Calculated properties

r2SCAN+rVV10 gives cubic Cd3PtBa4 (Im-3m) a fraction of incident solar radiation absorbed by a flat surface of 43 % and a −Re(ε)/Im(ε) at a wavelength of 800 nm of 0.88.